First-principles data

## Ba4PHS2 (space group Imma, orthorhombic)
r2SCAN+rVV10 results
theoretical electronic band gap: 0.89 eV

## Na3VBr6 (space group C2, monoclinic)
HSE results
theoretical electronic band gap: 2.71 eV

## KHg2ZnF8 (space group P-1, triclinic)
r²SCAN results
theoretical electronic band gap: 0.00 eV

## Ba2NiNbO6 (space group Fm-3m, cubic)
HSE results
theoretical electronic band gap: 0.00 eV